According to DFT-PBE, InGa$_{3}$As$_{2}$Sb$_{2}$ (Pm, No. 6) has a lattice constant a of 7.490 Å, a lattice constant b of 4.305 Å, a lattice constant c of 7.499 Å, a density of 5.226 g/cm³, a mean distance to the nearest neighbour of 2.592 Å and a β of the conventional cell of 109.5 °. According to DFT-PBE, TaNbMo2P4 (Imm2) has a lattice constant a of 3.279 Å, a lattice constant b of 13.07 Å, a lattice constant c of 5.680 Å, a density of 8.041 g/cm³, a mean distance to the nearest neighbour of 2.485 Å and a shortest distance from Mo to its first shell of neighbours of 2.470 Å.